{"formula": "Hf4TiC5", "sg": "I4/m", "xc": "r2SCAN", "magnetic moment [μB per atom]": 0.0}
{"formula": "RhPd3Si2", "sg": "Pmc2_1", "xc": "r2SCAN", "magnetic moment [μB per atom]": 0.0}
{"formula": "LiCaAs", "sg": "P-62m", "xc": "r²SCAN+rVV10", "magnetic moment [μB per atom]": 0.0}
{"formula": "AgCu3TiS4", "sg": "P-43m", "xc": "HSE06", "magnetic moment [μB per atom]": 0.0}
{"formula": "Ho5Ru2Te2", "sg": "Cmce", "xc": "r²SCAN+rVV10", "remark": "4f moments left out", "magnetic moment [μB per atom]": 0.0}
{"formula": "La8AuTa7O32", "sg": "P1", "xc": "r2SCAN", "magnetic moment [μB per atom]": 0.0}
{"formula": "Zn3(BO3)2", "sg": "R3c", "xc": "r2SCAN", "magnetic moment [μB per atom]": 0.0}
{"formula": "Ca2Zr3Ge4", "sg": "P4_12_12", "xc": "r2SCAN", "remark": "the magnetic order is undecided", "magnetic moment [μB per atom]": 0.0}
{"formula": "TlScS2", "sg": "P6_3/mmc", "xc": "r2SCAN", "magnetic moment [μB per atom]": 0.0}
{"formula": "BaZr2CAs2", "sg": "P4/mmm", "xc": "r2SCAN", "magnetic moment [μB per atom]": 0.0}
{"formula": "KPt3Ga2", "sg": "P6/mmm", "xc": "r2SCAN", "magnetic moment [μB per atom]": 0.0}
{"formula": "β-cadmium oxalate", "xc": "r²SCAN+rVV10", "magnetic moment [μB per atom]": 0.0}
{"formula": "Fe3Ga2Al", "sg": "Imma", "xc": "r2SCAN", "magnetic moment [μB per atom]": 0.0}
{"formula": "Mg5Hg3", "sg": "P63/mcm", "xc": "r2SCAN", "magnetic moment [μB per atom]": 0.0}
{"formula": "Ti2FeZn2", "sg": "I4/mmm", "xc": "r2SCAN", "magnetic moment [μB per atom]": 0.0}
{"formula": "chromium diboride (CrB2)", "sg": "Pbam", "xc": "r2SCAN", "magnetic moment [μB per atom]": 0.0}